{"compound": "hexagonal Zr₂VC(112̄0)", "space_group": "P6₃/mmc", "system": "t_film = 4.8 Å", "method": "DFT-PBEsol", "magnetization M [Bohr magnetons per atom]": 0.0}
{"compound": "TiNb2WCo2", "space_group": "I4mm", "method": "optB88-vdW", "remark": "doubtful: it includes the strain energy of another functional's geometry", "energy of mixing ΔE_mix (reference states: Ti₃WCo₂ and Nb₃WCo₂, both in space group P4/mmm) [meV/atom]": -4.949}
{"compound": "trigonal ordered Ga₀.₂₅Al₀.₇₅P₀.₂₅As₀.₇₅", "space_group": "P3m1", "system": "neutral missing Ga atom (V_Ga), supercell of 32 atoms", "method": "MS-B86bl", "remark": "doubtful: the moment doesn't fit the electron count, so bands are partly filled on this k-mesh", "total magnetic moment per cell [Bohr magnetons]": 1.111, "largest atomic spin magnetic moment [Bohr magnetons]": 0.228}
{"compound": "ZrCoSi", "space_group": "Pnma", "system": "(010) surface, 7.6 Å film", "method": "DFT (LDA)", "workfunction [eV]": 4.4}
{"compound": "A15 triniobium aluminide", "space_group": "Pm3̄n", "system": "Cr substituting for Nb (Cr_Nb), 1 out of 24", "method": "hybrid DFT (HSE06)", "substitution energy E_sub [eV]": 0.2}
{"compound": "orthorhombic Sr₃GeO", "space_group": "Pnma", "method": "DFT (r2SCAN)", "calculated largest energy gap near the Fermi level [eV]": 0.652, "calculated E_LUMO − E_HOMO [eV]": 0.652}
{"compound": "monoclinic LuWO₄", "space_group": "C2/c", "method": "DFT-PBEsol", "formation energy per atom [eV atom⁻¹]": -2.7}
{"compound": "orthorhombic ordered HgS₀.₂₅Se₀.₅Te₀.₂₅", "space_group": "Pmm2", "system": "I substituting for Se (I_Se), 1 out of 8", "method": "DFT (r2SCAN)", "substitution energy E_sub [eV]": 0.1}
{"compound": "trigonal niobium diboride", "space_group": "P3̄m1", "system": "Cl substituting for B (Cl_B), 1 out of 36", "method": "hybrid DFT (HSE06)", "D(E) averaged from about 0.4 eV below to about 0.4 eV above E_F [states/eV per atom]": 0.281}
{"compound": "tetragonal Ni₅ZnP", "space_group": "P4/mmm", "system": "Te substituting for P (Te_P), 1 out of 4", "method": "r2SCAN+SOC", "remark": "doubtful: it includes the strain energy of another functional's geometry", "substitution energy E_sub [eV]": 2.8}
{"compound": "TiCoAl2", "system": "(11-20) film, about 8 Å thick (on the ordered crystal's own axes), with Ga for the outermost Al", "method": "DFT (r2SCAN)", "remark": "doubtful: the run may have ended in a false, metastable or unconverged electronic or spin state", "D(E) averaged from about 0.2 eV below to about 0.2 eV above E_F [states/eV per atom]": 0.684, "spin polarization ratio near the Fermi energy [%]": -5.14, "largest atomic spin magnetic moment [Bohr magnetons]": 1.661}
{"compound": "rhombohedral TiZrCN", "space_group": "R3m", "system": "Se substituting for N (Se_N), 1 out of 7", "method": "DFT (r2SCAN)", "D(E) averaged from about 0.4 eV below to about 0.4 eV above E_F [states/eV per atom]": 0.307}
{"compound": "monoclinic LaTl₅S₄(1 0 0)", "space_group": "C2/m", "system": "t_film = 16.6 Å", "method": "HISS", "calculated energy band gap [eV]": 1.8}
{"compound": "trigonal Sc₃ZrSn₂N₂", "space_group": "P3m1", "system": "neutral missing N atom (V_N) (next to 3 Sc and 3 Zr), supercell of 32 atoms", "method": "r2SCAN+SOC", "D(E) averaged from about 0.4 eV below to about 0.4 eV above E_F [states/eV per atom]": 0.422}
{"compound": "L12 ScRh₃(1 1 1)", "system": "t_film = 4.5 Å", "method": "r2SCAN+SOC", "D(E) averaged from about 0.2 eV below to about 0.2 eV above E_F [states/eV per atom]": 1.539}
{"compound": "magnetite (ferroferric oxide)", "system": "Si substituting for O (Si_O), 12.5% Si-doped", "method": "vdW-DF-cx", "D(E) averaged from about 0.4 eV below to about 0.4 eV above E_F [states/eV per atom]": 0.903, "spin polarization ratio near the Fermi energy [%]": -68.71, "total magnetic moment per cell [Bohr magnetons]": 17.8, "largest atomic spin magnetic moment [Bohr magnetons]": 3.765}
{"compound": "orthorhombic La₂Rh₂Au", "space_group": "Cmmm", "system": "neutral missing Au atom (V_Au), supercell of 25 atoms", "method": "hybrid DFT (HSE06)", "D(E) averaged from about 0.4 eV below to about 0.4 eV above E_F [states/eV per atom]": 0.465}
{"compound": "tetragonal ordered W₀.₅Mo₀.₅Ni", "space_group": "P4/mmm", "system": "Ta substituting for W (Ta_W), 1 out of 8", "method": "DFT (r2SCAN)", "D(E) averaged from about 0.4 eV below to about 0.4 eV above E_F [states/eV per atom]": 0.892}
{"compound": "monoclinic V₉Mo", "space_group": "C2/m", "method": "DFT-PBEsol", "V/N [A^3/atom]": 13}
{"compound": "NbWIr6", "space_group": "P-6m2", "system": "Mn substituting for W, 1 in 6", "method": "DFT (r2SCAN)", "length of lattice vector a [Å]": 5.523, "c lattice constant [Å]": 4.424, "mean distance between the dopant and its 12 nearest neighbours [Å]": 2.768, "change in average atomic volume [%]": -0.099}
{"compound": "rhombohedral Y₂Pt₆P(0001)", "space_group": "R3̄m", "system": "t_film = 22.7 Å", "method": "DFT-PBEsol", "surface energy σ [J/m²]": 1.2}
{"compound": "orthorhombic CsO₂Cl(1 0 0)", "space_group": "Cmcm", "system": "t_film = 16.2 Å", "method": "DFT (r2SCAN)", "surface energy σ [J/m²]": 0.2}
{"compound": "tetragonal AgBS₂", "space_group": "I4̄2d", "method": "DFT (r2SCAN)", "crystallographic density D_x [g cm⁻³]": 4.712, "avg. NN distance r_NN [Å]": 2.100, "length of lattice vector a [Å]": 5.491, "c lattice constant [Å]": 8.545, "Ag–neighbour distance averaged over the 4 closest atoms [Å]": 2.550}
{"compound": "tetragonal MnRu₃In₄Sn₄", "space_group": "P4", "method": "BEEF-vdW", "magnetization M [Bohr magnetons per atom]": 0.2}
{"compound": "tetragonal ScSbTe(1 0 0)", "space_group": "I4/mmm", "system": "t_film = 10.3 Å", "method": "hybrid DFT (HSE06)", "remark": "doubtful", "workfunction [eV]": 4.6}
{"compound": "trigonal TaSn₂S₃Se₃", "space_group": "P3m1", "system": "Br substituting for Se (Br_Se) (site 1 of 3), 16.7% Br-doped", "method": "OFR2", "D(E) averaged from about 0.4 eV below to about 0.4 eV above E_F [states/eV per atom]": 0.329}
{"compound": "monoclinic Al₃B₅N₅P₃", "space_group": "Cm", "system": "nanosheet, 2L", "method": "DFT (LDA)", "harmonic mean of the directional hole effective masses [m_0]": 0.324}
{"compound": "tetragonal Co₄Ga₃Ge(1 1 0)", "space_group": "P4/mmm", "system": "t_film = 10.0 Å", "method": "DFT (LDA)", "D(E) averaged from about 0.2 eV below to about 0.2 eV above E_F [states/eV per atom]": 0.674, "spin polarization ratio near the Fermi energy [%]": 0.02, "largest atomic spin magnetic moment [Bohr magnetons]": 0.017}
{"compound": "orthorhombic indium monosulfide", "space_group": "Pnnm", "method": "r2SCAN+SOC", "calculated largest energy gap near the Fermi level [eV]": 1.801, "calculated E_LUMO − E_HOMO [eV]": 1.801, "lab value": "band gap 2.07 eV (β, orthorhombic, indirect)"}
{"compound": "triclinic WAl₄", "space_group": "P1", "method": "hybrid DFT (HSE06)", "D(E) averaged from about 0.4 eV below to about 0.4 eV above E_F [states/eV per atom]": 0.248}
{"compound": "monoclinic ordered PtS₀.₇₅SeTe₀.₂₅", "space_group": "Cm", "system": "neutral Pt on the S site (Pt_S) (site 3 of 3), 24-site supercell, all Δμ = 0 relative to the elemental phases", "method": "r2SCAN+rVV10", "ΔE_f [eV]": 1.4}
{"compound": "monoclinic AsP", "space_group": "P2₁/m", "system": "nanosheet, 2L", "method": "r2SCAN+D4", "energy of cleavage [J/m²]": 0.2}